DFT results

| crystal | system | theory | remark | result |
|---|---|---|---|---|
| pristine TiN(100) | reaction [C7H6O]* + Mo(CO)6 → [C7H6O]Mo(CO)5* + CO at a full inhibitor layer of benzaldehyde (bound by benzaldehyde → benzaldehyde*; 2.2 per nm²), cell footprint 1.78 nm², gas pressure set to 10 Pa | transition-state theory on r2SCAN+rVV10 | not checked against measurements; a higher saddle may lie on the way; no saddle was found; the products lie above the transition state; with estimated vibrations | log10 of the reactive sticking coefficient at 250 °C -8.2 |
| bare Cu(100) | reaction Ru(EtCp)2 → C14H17Ru* + H* (by C-H scission; Ru(EtCp)2 = bis(ethylcyclopentadienyl)ruthenium) at a full inhibitor layer of butanethiol (bound by BuSH → C4H9S* + ½ H2; 5.9 per nm²), less one molecule per cell,, 1.01 nm² cell, gas at 10 Pa | transition-state theory on optB88-vdW//r2SCAN+rVV10 | not checked against measurements; a higher saddle may lie on the way; the reference layer relaxed to a lower form; with estimated vibrations | log10 of the reactive sticking coefficient at 250 °C -17.7 |
| bare W(110) | reaction Mo(C6H6)2 → C12H11Mo* + H* (by C-H scission) at a full inhibitor layer of butanethiol (bound by BuSH → C4H9S* + ½ H2; 6.1 per nm²), 1.48 nm² cell, gas at 10 Pa | transition-state theory on optB88-vdW//r2SCAN+rVV10 | not checked against measurements; a structure isn't fully relaxed; from a constrained structure, not a true saddle; the inhibitors move aside, over an unknown barrier; with estimated vibrations | log10 of the reactive sticking coefficient at 250 °C -62.4 |
| amorphous Si3N4 with 4.3 NH2 and 4.3 NH per 100 Å² of surface | reaction N-H* + SiCl4 → N-SiCl3* + HCl, cell footprint 1.16 nm², gas pressure set to 10 Pa | transition-state theory on ωB97M-V//r2SCAN+rVV10 | r2SCAN+rVV10 missed its lab check on sticking probabilities; a lower path may exist; an adduct forms first, over the path's highest saddle; its edge-sharing tetrahedra may be unusually reactive; one patch of a glass that a learned potential made; the slab has a lower form | log10 of the reactive sticking coefficient at 250 °C -2.1 |
| bare amorphous Al2O3 | reaction Hf(OtBu)4 → Hf(OtBu)3* + OtBu* (Hf(OtBu)4 = tetrakis(tert-butoxo)hafnium), 1.11 nm² cell, gas at 10 Pa | transition-state theory on ωB97M-V//r2SCAN+rVV10 | r2SCAN+rVV10 missed its lab check on sticking probabilities; an upper limit; no saddle was found; one patch of a glass that a learned potential made | log10 of the reactive sticking coefficient at 250 °C 0.0 |
| clean Co(0001) | reaction [C4H9O3P]H* + MoCl5 → [C4H9O3P]MoCl4* + HCl at a full inhibitor layer of butylphosphonic acid (bound by BuPO3H2 → PC4H10O3* + ½ H2; 5.4 per nm²), less one molecule per cell,, cell footprint 1.47 nm², gas pressure set to 10 Pa | transition-state theory on r2SCAN+rVV10 | not checked against measurements; an upper limit; each molecule is taken to wait as the bound ion; from a constrained structure, not a true saddle; the top may be a constrained point on the way into the layer; with estimated vibrations | log10 of the reactive sticking coefficient at 400 °C -2.2 |
| a-TiO2 with a surface OH coverage of 4.1 per nm² | reaction O-H* + Ru(dmpd)2 → O-Ru(dmpd)* + Hdmpd (Ru(dmpd)2 = bis(2,4-dimethylpentadienyl)ruthenium), cell footprint 1.46 nm², gas pressure set to 10 Pa | transition-state theory on optB88-vdW//r2SCAN+rVV10 | r2SCAN+rVV10 missed its lab check on sticking probabilities; one patch of a glass that a learned potential made | log10 of the reactive sticking coefficient at 250 °C -0.1 |
| wurtzite-type CoO(0001) surface with a bridging OH coverage of 5.7 nm⁻² (model of the native oxide of Co) | reaction [C4H9O3P]H* + Hf(NMe2)4 → [C4H9O3P]Hf(NMe2)3* + HNMe2 (Hf(NMe2)4 = tetrakis(dimethylamido)hafnium) at a full inhibitor layer of butylphosphonic acid (bound by BuPO3H2 → PC4H10O3* + H*; 2.8 per nm²), cell footprint 1.40 nm², gas pressure set to 10 Pa | transition-state theory on HSE06-D3(BJ)//r2SCAN+rVV10 | not checked against measurements; an upper limit; with estimated vibrations | log10 of the reactive sticking coefficient at 250 °C 0.0 |
| AlN(0001), with NH2 on three in four of the top Al atoms and NH3 on the rest, carrying the product of Ru(PhEt)(Et-chd) → Ru(PhEt)* + Et-chd | reaction Ru(PhEt)* + H2 → Ru(H2)* + PhEt (with the co-reactant's H-H bond parted), 1.00 nm² cell, gas at 10 Pa | transition-state theory on optB88-vdW//r2SCAN+rVV10 | not checked against measurements; a higher saddle may lie on the way; a lower path may exist; the polar slab has an unscreened field; the precursor's own reaction is doubtful | log10 of the reactive sticking coefficient at 250 °C -8.4 |
| clean Mo(110) | reaction [C4H9O3P]H* + MoF6 → [C4H9O3P]MoF5* + HF at a full inhibitor layer of butylphosphonic acid (bound by BuPO3H2 → PC4H10O3* + ½ H2; 5.9 per nm²), cell footprint 1.54 nm², gas pressure set to 10 Pa | transition-state theory on rev-vdW-DF2//r2SCAN+rVV10 | not checked against measurements; each molecule is taken to wait as the bound ion; from a constrained structure, not a true saddle; its electronic state is in doubt; with estimated vibrations | log10 of the reactive sticking coefficient at 400 °C -30.4 |
| amorphous MoO3 with 4.1 OH per nm² (a model of molybdenum's native oxide), carrying the product of Ru(cymene)(chd) → Ru(cymene)* + chd | reaction Ru(cymene)* + H2 → Ru(H2)* + cymene, cell footprint 1.46 nm², gas pressure set to 10 Pa | transition-state theory on rev-vdW-DF2//r2SCAN+rVV10 | not checked against measurements; a lower path may exist; from a constrained structure, not a true saddle; one patch of a glass that a learned potential made; the precursor's own reaction is doubtful; with estimated vibrations | log10 of the reactive sticking coefficient at 250 °C -12.3 |
| amorphous SiO2 with a methylated surface, used as a model of SiOCH, having 2.8 Si-CH3 and 1.4 OH per square nanometer | reaction [C2H3O2]* + Ru(PhEt)(Et-chd) → [C2H3O2]Ru(PhEt)* + Et-chd (Ru(PhEt)(Et-chd) = (1-ethyl-1,4-cyclohexadiene)(ethylbenzene)ruthenium) at a full inhibitor layer of acetic acid (bound by AcOH + OH* → C2H3O2* + H2O; 0.7 per nm²), cell footprint 1.45 nm², gas pressure set to 10 Pa | transition-state theory on ωB97M-V//r2SCAN+rVV10 | not checked against measurements; no saddle was found; one patch of a glass that a learned potential made; the products lie above the transition state; the slab may have a lower form; with estimated vibrations | log10 of the reactive sticking coefficient at 250 °C -24.7 |
| a-HfO2 with a surface OH coverage of 6.7 per nm² | reaction O-H* + HfCl4 → O-HfCl3* + HCl at a full inhibitor layer of aniline (bound by aniline + OH* → C6H6N* + H2O; 4.2 per nm²), less one molecule per cell,, cell footprint 1.19 nm², gas pressure set to 10 Pa | transition-state theory on optB88-vdW//r2SCAN+rVV10 | not checked against measurements; from a constrained structure, not a true saddle; one patch of a glass that a learned potential made; the top may be a constrained point on the way into the layer; with estimated vibrations | log10 of the reactive sticking coefficient at 250 °C -0.4 |
| hydroxylated rutile SnO2(110), with 4.7 terminal OH and 4.7 bridging OH per nm² | reaction O-H* + HfCp(NMe2)3 → O-Hf(C5H5)(NMe2)2* + HNMe2 (HfCp(NMe2)3 = (cyclopentadienyl)tris(dimethylamido)hafnium), 1.29 nm² cell, gas at 10 Pa | transition-state theory on rev-vdW-DF2//r2SCAN+rVV10 | this method missed its lab check on sticking probabilities; an upper limit; no saddle was found; sensitive to the slab's thickness | log10 of the reactive sticking coefficient at 250 °C 0.0 |
| pristine NiAl(110) | reaction [C4H9S]* + MoCl5 → Cl* + [C4H9S]MoCl4 at a full inhibitor layer of butanethiol (bound by BuSH → C4H9S* + ½ H2; 6.5 per nm²), less one molecule per cell,, cell footprint 0.92 nm², gas pressure set to 10 Pa | transition-state theory on r2SCAN+rVV10 | not checked against measurements; a lower path may exist; each molecule is taken to wait as the bound ion; from a constrained structure, not a true saddle; the reference layer relaxed to a lower form; the top may be a constrained point on the way into the layer; with estimated vibrations | log10 of the reactive sticking coefficient at 400 °C -3.1 |
| bare NiSi(010) surface, indexed in Pnma with b as the shortest axis | reaction Hf(NMe2)4 → C8H23HfN4* + H* (by C-H scission; Hf(NMe2)4 = tetrakis(dimethylamido)hafnium) at a full inhibitor layer of butanethiol (bound by BuSH → C4H9S* + H*; 4.4 per nm²), cell footprint 1.13 nm², gas pressure set to 10 Pa | transition-state theory on r2SCAN+rVV10 | not checked against measurements; the slab has a lower form; with estimated vibrations | log10 of the reactive sticking coefficient at 250 °C -30.6 |